Crystal & Symmetry & Case & Theory & Remark & Result \\
\hline
ScZnAl2 & P4/mmm & - & r2SCAN & - & formation enthalpy -0.45 eV/atom \\
alpha-AgSO4 (001) surface & C2/c, #15 & - & RPBE & relaxed again to a b axis 13% longer than its try's & H adsorption energy (RPBE) -1.64 eV \\
TaPd5Au2 & I4/mmm, #139 & Si_i & r2SCAN & - & Si binding energy (one added atom) -1.01 eV; volume occupied by a single inserted Si atom 23.1 Å³; Δμ_tot of the cell upon incorporation of a single Si atom 0.00 Bohr magnetons \\
LuCoO3 perovskite & Pnma & - & r2SCAN & - & bulk modulus B 231 GPa \\
Y4SbS2 (023) surface & Cmcm, #63 & - & r2SCAN+rVV10 & - & surface energy 1.08 J m-2 \\
HfTi2N & Cmmm, #65 & - & r2SCAN & - & magnetic moment 0.00 μ_B/atom \\
Ni2In-type MnPtGa & - & V_Mn^{0}, Mn-rich conditions & r2SCAN & - & formation energy 1.34 eV \\
Bi7NbSi8O28 & P1, #1 & - & HSE06 & - & calculated electronic band gap 1.94 eV \\
Sb2SiTe4 & R-3m, #166 & - & HSE06 & - & calculated minimum direct energy gap 0.68 eV; calculated band gap in the presence of spin-orbit coupling 0.32 eV \\
La2SnTe & C2/c, #15 & - & r2SCAN & - & ρ_calc 6.14 g/cc; energy above the lowest-energy combination of other phases 4 meV per atom; atomisation energy per atom 4.77 eV/atom; density of states at the Fermi level 0.16 per eV per atom \\
ThSc2Co & Pnma, #62 & - & r2SCAN+rVV10 & - & ρ_calc 7.11 g/cc; energy above the lowest-energy combination of other phases 14 meV per atom; atomisation energy per atom 5.07 eV/atom; density of states at the Fermi level 1.06 per eV per atom \\
BaCu3Se3 & C2/m, #12 & - & r2SCAN+rVV10 & - & V/N 21.2 A^3/atom \\
Ru3Os (20-21) surface & P63/mmc, #194 & - & r2SCAN & - & surface energy 3.31 J m-2 \\
NiGe(BO3)2 & R-3, #148 & - & r2SCAN & - & bulk modulus B 195 GPa \\
In7AlAs8 & F-43m & - & HSE06 with spin-orbit coupling where it matters, averaged at 300 K, over all directions & - & direction-averaged hole mass from HSE06 0.49 m_0 \\
ordered CuIn0.5Al0.5Te2 & I-4, #82 & - & HSE06+D3 & - & calculated minimum direct energy gap 1.75 eV; calculated band gap in the presence of spin-orbit coupling 1.51 eV; ρ_calc 5.86 g/cc; energy above the lowest-energy combination of other phases 2 meV per atom \\
TiNb7 & Im-3m & - & r2SCAN & - & rigidity modulus 27 GPa; elastic modulus (E) 77 GPa \\
K4Ge2Si3O12 & R-3c, #167 & - & r2SCAN & - & depth of the in-gap state of the self-trapped hole 2.26 eV; self-trapping energy for holes 0.791 eV \\
fergusonite LuNbO4 & - & - & r2SCAN & - & surface oxygen vacancy formation energy 6.06 eV \\
Hf6Pt7Al16 (110) surface & Fm-3m, #225 & - & r2SCAN & - & surface energy 1.84 J m-2 \\
BaZrTe3 & Pnma, #62 & V_Zr^{0}, Zr-rich conditions & r2SCAN+rVV10 & - & formation energy 4.61 eV \\
MgTeO4 & P2/c, #13 & - & r2SCAN & - & electron DOS mass 0.39 m_0; m*_DOS,h 5.82 m_0; minimum CB to CB+1 separation ΔE_min around the CBM 2.24 eV; minimum directional electron effective mass 0.36 m_0; maximum directional electron effective mass 0.48 m_0; abs(Ec↑ − Ec↓) 0.00 eV \\
TlMo3Se3 & P63/m, #176 & - & r2SCAN & - & formation enthalpy -0.59 eV/atom \\
Hf3ZrN & Cm, #8 & single magnesium impurity atom & r2SCAN & - & enthalpy of solution of Mg substituting for Zr 0.62 eV; heat of solution of magnesium on the zirconium sublattice at the solubility limit 0.64 eV; Mg_Zr defect relaxation volume ΔV_rel -1.5 Å³ \\